Calculated properties

formula, system, theory, remark, result
surface dissociation step CH3C(CH2)OH* + * → CH3C(CH)OH* + H* on Al/Rh-terminated RhAl(110), -, optB88-vdW//rev-vdW-DF2, not checked against measurements, reaction energy (each species adsorbed separately) 0.04 eV
reaction Mo(N(CH3)2)(NH3)* → Mo(N(CH3)2)* + NH3* on Mo/N-terminated β-Mo2N(001), -, rev-vdW-DF2, this method puts whole depositions too far uphill; the program warned about an electronic state, reaction energy (each species adsorbed separately) 0.07 eV
elementary step cyclo[CH2CH2CH2CH2CH]* → cyclo[CH2CH2CH2CHCH]* + H* on the Mo(111) surface, -, rev-vdW-DF2, not checked against measurements, reaction energy (each species adsorbed separately) -0.57 eV
bare GaAs(001)-β2(2×4), "reaction 2 P (top layer) → P2(g) + a dimer vacancy (desorption of a group V dimer) at the two atoms of one dimer (bare P and bare P), topmost dimer, cell area 2.55 nm²", RPBE//r²SCAN+rVV10, not checked against measurements, reaction energy (to the separated products) 2.18 eV